DFT results

Task: estimate the DFT (PBEsol) result for a free-standing 2D crystal of PtSe2.
Answer: in-plane ⟨Y2D⟩ 67.67 N/m

Task: estimate the PET-MAD-S 1.6 (machine-learned potential) result for a sheet of InSe.
Answer: in-plane ⟨Y2D⟩ 50.48 N/m

Task: estimate the MACE-MPA-0 (machine-learned potential) result for a free-standing 2D crystal of SnCuO2.
Answer: in-plane ⟨Y2D⟩ 46.64 N/m

Task: estimate the DFT (LDA) result for a free-standing 2D crystal of AlBSb2.
Answer: in-plane ⟨Y2D⟩ 60.93 N/m

Task: estimate the DFT (PBEsol) result for a sheet of PbSe.
Answer: in-plane ⟨Y2D⟩ 53.26 N/m

Task: estimate the DFT (PBE) result for a free-standing 2D crystal of MoTe2.
Answer: in-plane ⟨Y2D⟩ 78.28 N/m

Q: What does DFT (r2SCAN) give for a free-standing 2D crystal of WSSe?
A: The in-plane ⟨Y2D⟩ is 135.9 N/m.

Q: What does DFT (PBEsol) give for a free-standing 2D crystal of B3P2N?
A: The in-plane ⟨Y2D⟩ is 163.7 N/m.

Q: What does DFT (PBEsol) give for a sheet of Bi2Te3?
A: The in-plane ⟨Y2D⟩ is 51.85 N/m.

Task: estimate the CHGNet 0.3.0 (machine-learned potential) result for a free-standing 2D crystal of HfZr2Se6.
Answer: in-plane ⟨Y2D⟩ 25.50 N/m

Q: What does DFT (PBE) give for a free-standing 2D crystal of Sn2SSe?
A: The in-plane ⟨Y2D⟩ is 29.04 N/m.

Task: estimate the PBE+D4 result for a free-standing 2D crystal of InTe.
Answer: in-plane ⟨Y2D⟩ 44.17 N/m

Q: What does DFT (LDA) give for a sheet of ZnSnBr6?
A: The in-plane ⟨Y2D⟩ is 23.43 N/m.

Task: estimate the PET-OMAD-S (machine-learned potential) result for a free-standing 2D crystal of WTe2.
Answer: in-plane ⟨Y2D⟩ 89.74 N/m

Task: estimate the RPBE result for a sheet of Al3P2N.
Answer: in-plane ⟨Y2D⟩ 68.85 N/m

Q: What does PET-OMat-S (machine-learned potential) give for a free-standing 2D crystal of InGaSe2?
A: The in-plane ⟨Y2D⟩ is 50.12 N/m.

Q: What does DFT (PBEsol) give for a free-standing 2D crystal of MoSSe?
A: The in-plane ⟨Y2D⟩ is 123.1 N/m.

Task: estimate the DFT (PBEsol) result for a sheet of In2SeS.
Answer: in-plane ⟨Y2D⟩ 53.03 N/m

Task: estimate the SevenNet-l3i5 (machine-learned potential) result for a free-standing 2D crystal of Zr3SnS8.
Answer: in-plane ⟨Y2D⟩ 54.08 N/m

Q: What does DFT (PBE) give for a free-standing 2D crystal of ZrSnS4?
A: The in-plane ⟨Y2D⟩ is 57.14 N/m.

Q: What does DFT (PBE) give for a free-standing 2D crystal of GeSe2?
A: The in-plane ⟨Y2D⟩ is 49.60 N/m.

Task: estimate the MACE-MPA-0 (machine-learned potential) result for a free-standing 2D crystal of HfSSe.
Answer: in-plane ⟨Y2D⟩ 68.39 N/m

Task: estimate the DFT (r2SCAN) result for a free-standing 2D crystal of TiSTe.
Answer: in-plane ⟨Y2D⟩ 59.72 N/m

Q: What does PET-OMAD-S (machine-learned potential) give for a free-standing 2D crystal of NbS2?
A: The in-plane ⟨Y2D⟩ is 71.91 N/m.

Task: estimate the MACE-MPA-0 (machine-learned potential) result for a free-standing 2D crystal of WS2.
Answer: in-plane ⟨Y2D⟩ 85.60 N/m

Q: What does DFT (PBEsol) give for a free-standing 2D crystal of HfZrSeSTe2?
A: The in-plane ⟨Y2D⟩ is 54.11 N/m.

Task: estimate the DFT (PBE) result for a free-standing 2D crystal of CdBr2.
Answer: in-plane ⟨Y2D⟩ 22.11 N/m

Q: What does SevenNet-l3i5 (machine-learned potential) give for a free-standing 2D crystal of Pb5SnO6?
A: The in-plane ⟨Y2D⟩ is 18.56 N/m.

Task: estimate the PET-OMat-S (machine-learned potential) result for a free-standing 2D crystal of ZnSnO2.
Answer: in-plane ⟨Y2D⟩ 38.97 N/m

Q: What does DFT (LDA) give for a sheet of GaTe?
A: The in-plane ⟨Y2D⟩ is 63.97 N/m.

Q: What does PET-OMat-S+D3(BJ) (machine-learned potential) give for a free-standing 2D crystal of Al2SeS?
A: The in-plane ⟨Y2D⟩ is 74.42 N/m.

Q: What does DFT (PBEsol) give for a sheet of PtS2?
A: The in-plane ⟨Y2D⟩ is 82.76 N/m.